We ran r²SCAN on Ca-Si co-doped wurtzite GaN with 16.7% Ca and 16.7% Si on the cation sites (+2% biaxially strained (0001) film, disorder represented by a single Ga<sub>32</sub>Ca<sub>8</sub>Si<sub>8</sub>N<sub>48</sub> SQS, concerted polarization flip through the flat-layered hexagonal structure) (remark: not checked against measurements) and found that its energy barrier to polarisation reversal, ΔE<sub>b</sub> is 432.4 meV per formula unit, its energy offset of the reversed-polarization state from the starting state, without dopant migration is 2.7 meV per formula unit and its c-axis spontaneous polarization, half the polarization change on switching is 119.4 μC/cm2.
When lanthanum-doped HfO<sub>2</sub> in the polar Pca2_1 phase, La on 6.25% of cation sites with compensating V_O on 1.56% of O sites (film orientation (001), biaxial strain 0%, one Hf<sub>30</sub>La<sub>2</sub>O<sub>63</sub> SQS, switching path: uniform, via tetragonal) is calculated with r²SCAN (remark: not checked against measurements; the tetragonal structure is distorted), the energy barrier to polarisation reversal, ΔE<sub>b</sub> is 67.6 meV per formula unit, the energy offset of the reversed-polarization state from the starting state, without dopant migration is 45.0 meV per formula unit and the c-axis spontaneous polarization, half the polarization change on switching is 45.7 μC/cm2.
When the polar o-phase of ZrO<sub>2</sub> (Pca2₁) ((011) film, 0% biaxial strain, homogeneous switching via Pbcm with O crossing the cation planes) is calculated with r²SCAN (remark: not checked against measurements), the energy barrier to polarisation reversal, ΔE<sub>b</sub> is 144.7 meV per formula unit and the c-axis spontaneous polarization, half the polarization change on switching is 67.8 μC/cm2.
We ran r²SCAN+rVV10 on scandium-doped HfO<sub>2</sub> in the polar Pca2_1 phase, Sc on 12.5% of cation sites with compensating V_O on 3.12% of O sites ((111) film, 0% biaxial strain, one Hf<sub>28</sub>Sc<sub>4</sub>O<sub>62</sub> SQS, lowest-barrier unconstrained switching path found, 32 f.u.) (remark: not checked against measurements) and found that its energy barrier to polarisation reversal, ΔE<sub>b</sub> is 34.1 meV per formula unit.
We ran r²SCAN on wurtzite AlN with As on 4.17% of the anion sites (stress-free, Al48N46As2 cell, uniform polarization reversal through the layered hexagonal structure) (remark: not checked against measurements) and found that its energy barrier to polarisation reversal, ΔE<sub>b</sub> is 307.4 meV per formula unit, its energy offset of the reversed-polarization state from the starting state, without dopant migration is 0.0 meV per formula unit and its c-axis spontaneous polarization, half the polarization change on switching is 129.6 μC/cm2.
We ran r²SCAN on polar orthorhombic (Pca21) HfO2 with Sc on 6.25% of the cation sites and compensating vacancies on 1.56% of the O sites ((111) film at +3% biaxial strain, one quasi-random Hf30Sc2O63 cell, uniform polarization reversal with oxygen crossing the cation planes, through Pbcm) (remark: not checked against measurements) and found that its energy barrier to polarisation reversal, ΔE<sub>b</sub> is 194.9 meV per formula unit, its energy offset of the reversed-polarization state from the starting state, without dopant migration is -4.9 meV per formula unit and its c-axis spontaneous polarization, half the polarization change on switching is 76.6 μC/cm2.
When polar orthorhombic ZrO<sub>2</sub> (space group Pca2_1) with 6.25% of the cations replaced by La and 3.12% of the anions replaced by F (cell relaxed to zero stress, single Zr<sub>30</sub>La<sub>2</sub>O<sub>62</sub>F<sub>2</sub> SQS, all units switched together through Pbcm, oxygen penetrating the cation planes) is calculated with PBEsol (remark: not checked against measurements), the energy barrier to polarisation reversal, ΔE<sub>b</sub> is 136.4 meV per formula unit, the energy offset of the reversed-polarization state from the starting state, without dopant migration is 4.8 meV per formula unit and the c-axis spontaneous polarization, half the polarization change on switching is 66.5 μC/cm2.
When wurtzite ZnO with silicon substituted on 4.17% of cation sites and a compensating cation-vacancy concentration of 4.17% of cation sites (unstressed, one Zn<sub>44</sub>Si<sub>2</sub>O<sub>48</sub> SQS, +P to −P along the lowest unconstrained path located, 48 f.u. switched) is calculated with LDA (remark: not checked against measurements), the energy barrier to polarisation reversal, ΔE<sub>b</sub> is 41.1 meV per formula unit.
We ran LDA on Mg-W co-doped wurtzite AlN with 25% Mg and 8.33% W on the cation sites (zero external stress, single Al<sub>32</sub>Mg<sub>12</sub>W<sub>4</sub>N<sub>48</sub> SQS cell, concerted ferroelectric switching via layered hexagonal geometry) (remark: not checked against measurements; an electronic state is unsure; a structure has almost no gap, so the k-mesh may be too coarse) and found that its energy barrier to polarisation reversal, ΔE<sub>b</sub> is 77.1 meV per formula unit and its energy offset of the reversed-polarization state from the starting state, without dopant migration is 22.4 meV per formula unit.
When wurtzite GaN alloyed with In at 16.7% of the cation sites ((0001) film, +1% biaxial strain, one Ga<sub>40</sub>In<sub>8</sub>N<sub>48</sub> SQS, lowest-barrier unconstrained switching path found, 48 f.u.) is calculated with r²SCAN+rVV10 (remark: not checked against measurements), the energy barrier to polarisation reversal, ΔE<sub>b</sub> is 113.3 meV per formula unit.
We ran PBEsol on polar orthorhombic (Pca21) HfO2 with Ba on 6.25% of the cation sites and Nb on 12.5% of the cation sites (stress-free, one quasi-random Hf26Nb4Ba2O64 cell, uniform polarization reversal with oxygen crossing the cation planes, through Pbcm) (remark: not checked against measurements) and found that its energy barrier to polarisation reversal, ΔE<sub>b</sub> is 93.8 meV per formula unit, its energy offset of the reversed-polarization state from the starting state, without dopant migration is 2.3 meV per formula unit and its c-axis spontaneous polarization, half the polarization change on switching is 64.6 μC/cm2.
When wurtzite AlN with Be on 8.33% of the cation sites and Ti on 8.33% of the cation sites (stress-free, one quasi-random Al40Be4Ti4N48 cell, lowest unconstrained path found for polarization reversal in 48 formula units) is calculated with r²SCAN (remark: not checked against measurements), the energy barrier to polarisation reversal, ΔE<sub>b</sub> is 71.7 meV per formula unit.
We ran r²SCAN+rVV10 on wurtzite AlN alloyed with Y at 8.33% of the cation sites (-1% biaxially strained (0001) film, disorder represented by a single Al<sub>44</sub>Y<sub>4</sub>N<sub>48</sub> SQS, concerted polarization flip through the flat-layered hexagonal structure) (remark: not checked against measurements) and found that its energy barrier to polarisation reversal, ΔE<sub>b</sub> is 484.7 meV per formula unit and its energy offset of the reversed-polarization state from the starting state, without dopant migration is 0.7 meV per formula unit.
When polar orthorhombic (Pca21) Hf0.5Zr0.5O2 with Eu on 6.25% of the cation sites and compensating vacancies on 1.56% of the O sites (stress-free, one quasi-random Hf15Zr15Eu2O63 cell, lowest unconstrained path found for polarization reversal in 32 formula units) is calculated with r²SCAN (remark: not checked against measurements), the energy barrier to polarisation reversal, ΔE<sub>b</sub> is 41.0 meV per formula unit.
When gadolinium-doped Hf<sub>0.25</sub>Zr<sub>0.75</sub>O<sub>2</sub> in the polar Pca2_1 phase, Gd on 6.25% of cation sites with compensating V_O on 1.56% of O sites (fully relaxed, one Zr<sub>23</sub>Hf<sub>7</sub>Gd<sub>2</sub>O<sub>63</sub> SQS, uniform switching through the tetragonal P4_2/nmc structure) is calculated with r²SCAN (remark: not checked against measurements), the energy barrier to polarisation reversal, ΔE<sub>b</sub> is 39.4 meV per formula unit, the energy offset of the reversed-polarization state from the starting state, without dopant migration is 19.6 meV per formula unit and the c-axis spontaneous polarization, half the polarization change on switching is 46.5 μC/cm2.
When lanthanum-doped HfO<sub>2</sub> in the polar Pca2_1 phase, La on 12.5% of cation sites with compensating V_O on 3.12% of O sites (ε = 0% (biaxial), (111) film, Hf<sub>28</sub>La<sub>4</sub>O<sub>62</sub> SQS supercell, uniform P reversal, oxygen moving across the cation planes via a Pbcm structure) is calculated with HSE06 on r²SCAN+rVV10 geometries (remark: not checked against measurements; includes an atom's hop to another site), the energy barrier to polarisation reversal, ΔE<sub>b</sub> is 203.7 meV per formula unit.
We ran LDA on polar orthorhombic Hf<sub>0.5</sub>Zr<sub>0.5</sub>O<sub>2</sub> (space group Pca2_1) with 3.12% of the cations replaced by Al and 1.56% of the anions replaced by H (cell relaxed to zero stress, single Zr<sub>16</sub>Hf<sub>15</sub>AlO<sub>63</sub>H SQS, all units switched together through Pbcm, oxygen penetrating the cation planes) (remark: not checked against measurements) and found that its energy barrier to polarisation reversal, ΔE<sub>b</sub> is 141.7 meV per formula unit, its energy offset of the reversed-polarization state from the starting state, without dopant migration is 18.5 meV per formula unit and its c-axis spontaneous polarization, half the polarization change on switching is 68.9 μC/cm2.
We ran r²SCAN on scandium-doped Hf<sub>0.5</sub>Zr<sub>0.5</sub>O<sub>2</sub> in the polar Pca2_1 phase, Sc on 12.5% of cation sites with compensating V_O on 3.12% of O sites (film orientation (111), biaxial strain -2%, one Hf<sub>14</sub>Zr<sub>14</sub>Sc<sub>4</sub>O<sub>62</sub> SQS, switching path: uniform, via tetragonal) (remark: not checked against measurements; the polar phase is strongly distorted) and found that its energy barrier to polarisation reversal, ΔE<sub>b</sub> is 19.0 meV per formula unit, its energy offset of the reversed-polarization state from the starting state, without dopant migration is 10.8 meV per formula unit and its c-axis spontaneous polarization, half the polarization change on switching is 40.4 μC/cm2.
We ran r²SCAN+rVV10 on strontium-doped Hf<sub>0.75</sub>Zr<sub>0.25</sub>O<sub>2</sub> in the polar Pca2_1 phase, Sr on 6.25% of cation sites with compensating V_O on 3.12% of O sites (cell relaxed to zero stress, single Hf<sub>23</sub>Zr<sub>7</sub>Sr<sub>2</sub>O<sub>62</sub> SQS, all units switched together through Pbcm, oxygen penetrating the cation planes) (remark: not checked against measurements) and found that its energy barrier to polarisation reversal, ΔE<sub>b</sub> is 135.1 meV per formula unit, its energy offset of the reversed-polarization state from the starting state, without dopant migration is -3.5 meV per formula unit and its c-axis spontaneous polarization, half the polarization change on switching is 62.4 μC/cm2.
We ran HSE06 on r²SCAN+rVV10 geometries on Mg-Si co-doped wurtzite GaN with 16.7% Mg and 16.7% Si on the cation sites ((0001) film, +2% biaxial strain, one Ga<sub>32</sub>Mg<sub>8</sub>Si<sub>8</sub>N<sub>48</sub> SQS, lowest-barrier unconstrained switching path found, 48 f.u.) (remark: not checked against measurements) and found that its energy barrier to polarisation reversal, ΔE<sub>b</sub> is 88.8 meV per formula unit.
When polar orthorhombic (Pca21) Hf0.5Zr0.5O2 with uncompensated vacancies on 1.56% of the O sites ((111) film at -2% biaxial strain, one quasi-random Hf16Zr16O63 cell, lowest unconstrained path found for polarization reversal in 32 formula units) is calculated with r²SCAN (remark: not checked against measurements; a path that begins at a vacancy wasn't tried), the energy barrier to polarisation reversal, ΔE<sub>b</sub> is 29.3 meV per formula unit.
When wurtzite GaN with Mg on 16.7% of the cation sites and Zr on 16.7% of the cation sites ((0001) film at +2% biaxial strain, one quasi-random Ga32Mg8Zr8N48 cell, uniform polarization reversal through the layered hexagonal structure) is calculated with HSE06 on r²SCAN+rVV10 geometries (remark: not checked against measurements), the energy barrier to polarisation reversal, ΔE<sub>b</sub> is 246.5 meV per formula unit.
When erbium-doped HfO<sub>2</sub> in the polar Pca2_1 phase, Er on 6.25% of cation sites with compensating V_O on 1.56% of O sites (film orientation (001), biaxial strain 0%, one Hf<sub>30</sub>Er<sub>2</sub>O<sub>63</sub> SQS, switching path: uniform, polar ↔ spacer layer swap) is calculated with HSE06 on r²SCAN+rVV10 geometries (remark: not checked against measurements), the energy barrier to polarisation reversal, ΔE<sub>b</sub> is 61.4 meV per formula unit.
When B-Gd co-doped wurtzite AlN with 8.33% B and 8.33% Gd on the cation sites (zero external stress, single Al<sub>40</sub>B<sub>4</sub>Gd<sub>4</sub>N<sub>48</sub> SQS cell, concerted ferroelectric switching via layered hexagonal geometry) is calculated with r²SCAN (remark: not checked against measurements), the energy barrier to polarisation reversal, ΔE<sub>b</sub> is 295.7 meV per formula unit and the energy offset of the reversed-polarization state from the starting state, without dopant migration is -6.6 meV per formula unit.
When ferroelectric orthorhombic (Pca2_1) ZrO<sub>2</sub> with 3.12% uncompensated oxygen vacancies (per O site) ((111) film strained +2% biaxially, Zr<sub>32</sub>O<sub>62</sub> model cell, O migrating across the cation planes during uniform switching via Pbcm) is calculated with HSE06 on r²SCAN+rVV10 geometries (remark: not checked against measurements), the energy barrier to polarisation reversal, ΔE<sub>b</sub> is 173.5 meV per formula unit.
When polar orthorhombic (Pca21) ZrO2 with Si on 3.12% of the cation sites and Sn on 3.12% of the cation sites (stress-free, one quasi-random Zr30SiSnO64 cell, uniform polarization reversal through the tetragonal structure) is calculated with PBEsol (remark: not checked against measurements), the energy barrier to polarisation reversal, ΔE<sub>b</sub> is 12.7 meV per formula unit, the energy offset of the reversed-polarization state from the starting state, without dopant migration is 8.4 meV per formula unit and the c-axis spontaneous polarization, half the polarization change on switching is 43.7 μC/cm2.
We ran LDA on polar orthorhombic (Pca21) ZrO2 with La on 6.25% of the cation sites and H on 3.12% of the anion sites (stress-free, one quasi-random Zr30La2O62H2 cell, uniform polarization reversal through the tetragonal structure) (remark: not checked against measurements) and found that its energy barrier to polarisation reversal, ΔE<sub>b</sub> is 46.9 meV per formula unit, its energy offset of the reversed-polarization state from the starting state, without dopant migration is 34.8 meV per formula unit and its c-axis spontaneous polarization, half the polarization change on switching is 49.4 μC/cm2.
When Hf<sub>0.5</sub>Zr<sub>0.5</sub>O<sub>2</sub> (polar orthorhombic, No. 29) doped with Mg and W on 6.25% and 6.25% of the cation sites respectively (unstressed, one Hf<sub>14</sub>Zr<sub>14</sub>Mg<sub>2</sub>W<sub>2</sub>O<sub>64</sub> SQS, +P to −P along the lowest unconstrained path located, 32 f.u. switched) is calculated with r²SCAN+rVV10 (remark: not checked against measurements), the energy barrier to polarisation reversal, ΔE<sub>b</sub> is 35.6 meV per formula unit.
When Hf<sub>0.5</sub>Zr<sub>0.5</sub>O<sub>2</sub> (polar orthorhombic, No. 29) doped with Sr and W on 3.12% and 3.12% of the cation sites respectively (fully relaxed at zero stress, one Hf<sub>15</sub>Zr<sub>15</sub>SrWO<sub>64</sub> special quasirandom structure, uniform switching path that exchanges the polar and spacer layers) is calculated with r²SCAN (remark: not checked against measurements), the energy barrier to polarisation reversal, ΔE<sub>b</sub> is 44.1 meV per formula unit, the energy offset of the reversed-polarization state from the starting state, without dopant migration is 1.0 meV per formula unit and the c-axis spontaneous polarization, half the polarization change on switching is 49.8 μC/cm2.
We ran r²SCAN+rVV10 on Zn-Zr co-doped wurtzite GaN with 16.7% Zn and 16.7% Zr on the cation sites (0% biaxially strained (0001) film, disorder represented by a single Ga<sub>32</sub>Zn<sub>8</sub>Zr<sub>8</sub>N<sub>48</sub> SQS, concerted polarization flip through the flat-layered hexagonal structure) (remark: not checked against measurements) and found that its energy barrier to polarisation reversal, ΔE<sub>b</sub> is 363.0 meV per formula unit, its energy offset of the reversed-polarization state from the starting state, without dopant migration is -4.1 meV per formula unit and its c-axis spontaneous polarization, half the polarization change on switching is 121.2 μC/cm2.
We ran LDA on wurtzite ZnO with Ca on 25% of the cation sites ((0001) film at 0% biaxial strain, one quasi-random Zn36Ca12O48 cell, uniform polarization reversal through the layered hexagonal structure) (remark: not checked against measurements) and found that its energy barrier to polarisation reversal, ΔE<sub>b</sub> is 170.9 meV per formula unit, its energy offset of the reversed-polarization state from the starting state, without dopant migration is 5.3 meV per formula unit and its c-axis spontaneous polarization, half the polarization change on switching is 73.4 μC/cm2.
When Zn-Hf co-doped wurtzite AlN with 8.33% Zn and 8.33% Hf on the cation sites (-1% biaxially strained (0001) film, disorder represented by a single Al<sub>40</sub>Zn<sub>4</sub>Hf<sub>4</sub>N<sub>48</sub> SQS, concerted polarization flip through the flat-layered hexagonal structure) is calculated with r²SCAN+rVV10 (remark: not checked against measurements), the energy barrier to polarisation reversal, ΔE<sub>b</sub> is 430.8 meV per formula unit, the energy offset of the reversed-polarization state from the starting state, without dopant migration is 3.3 meV per formula unit and the c-axis spontaneous polarization, half the polarization change on switching is 131.0 μC/cm2.